{"compound": "substitutional P on the Si site at the CSL interface of B20-type CoSi(001) against O-terminated α-quartz SiO2(0001)", "system": "site of lowest segregation energy, one solute atom per 1.54 nm², near-coincidence match of 8:7 surface cells, in-plane rotation 0°, misfit accommodated by straining SiO2 2.9% and 1.8%", "method": "r2SCAN", "remark": "an idealized interface, with no sites tried inside the SiO2; the partner has distorted; r2SCAN probably overstates its magnetism; the host has moments that may be an artifact; the interface was relaxed in a higher electronic state", "nearest Co neighbour distance from the P solute [Å]": 2.21, "nearest Si neighbour distance from the P solute [Å]": 2.47, "nearest O neighbour distance from the P solute [Å]": 2.79, "Bader charge of the P solute [e]": -0.35, "Voronoi atomic volume of segregated P [Å3]": 14.5}